{"compound": "titanium diselenide", "system": "2D slab, under +3% of biaxial strain in its plane", "method": "WC", "DOS within ~0.4 eV of E_F [states/eV per atom]": 0.254}